Computed values

(131)-oriented Ge3Y surface (No. 63) | LDA | surface energy 1.09 J/m²
(310)-oriented PS4Sc5 surface (No. 87) | r2SCAN | surface energy 0.70 J/m²